First-principles data

HISS predicts that a C(P) center (next to 1 Al and 3 Ga) in Al2Ga2NP3 (P3m1, trigonal) (16.7% C substitution) has a calculated widest DOS gap near the Fermi level E_F of 0.233 eV and a calculated HOMO-LUMO gap of 0.000 eV.

r2SCAN+SOC predicts that the AuPd3Sb8(0001) surface (R-3, rhombohedral) (7.5-Å-thick slab) (remark: doubtful: it includes the strain energy of another functional's geometry) has a surface formation energy of 0.94 J/m².

r²SCAN gives the (101) surface of Hg2SiTe4 (I-42m) (11.1 Å film) an ionization energy of 5.38 eV.

HSE06 predicts that a Se(V) center in V2WO6 (P42/mnm, tetragonal) (substitution level 1/8) has a mean density of states in a window of roughly ±0.4 eV centred on E_F of 0.054 states/eV per atom, a spin polarisation of the electronic states near the Fermi level of 61.56 %, a net spin magnetisation per cell of 15 μ_B and a maximum local spin moment of 1.682 μ_B.

r²SCAN gives a V(Tl)^0 center (5-fold site) in Tl3Fr2I5 (C2/m, monoclinic) (relative to the pure elements, supercell of 30 atoms) a ΔE_f of 1.99 eV.

LDA predicts that a V(Al)^0 center (site 3 of 3) in Al8CoHf2 (P4/mmm, tetragonal) (33 atoms/cell) has a mean density of states in a window of roughly ±0.4 eV centred on E_F of 0.375 states/eV per atom.

HSE06 gives a V(Ca)^0 center in Sn6MgCa (P4/mmm, tetragonal) (relative to the pure elements, supercell of 32 atoms) (remark: doubtful: it includes the strain energy of another functional's geometry) a ΔE_f of 1.80 eV.

r2SCAN+D3(BJ) gives an As(Te) center (site 5 of 5) in SnZr4Se5Te5 (P3m1, trigonal) (substitution level 1/15) a mean density of states in a window of roughly ±0.4 eV centred on E_F of 0.226 states/eV per atom.